First-principles data

LAK on r2SCAN geometries predicts that a Ga atom (bonded to 3 O and 1 H; to 4 O without the defect; 1.43 Å from the defect) at an O vacancy holding one H (charge -1; as H on metal; the missing O was bonded to 2 Ga and 1 Zn; nearest metals Ga at 1.4 Å, Ga at 1.4 Å, Zn at 1.9 Å, Ga at 3.8 Å and In at 3.8 Å) in reduced-density amorphous InGaZnO4 (ρ = 5.24 g cm⁻³) (remark: such values missed their lab check; a learned potential made the glass; metals trap two of the electrons, and in HSE06 such forms are almost never as stable as charge +1) has a NQCC C_Q for Ga-71 of -12.3 MHz.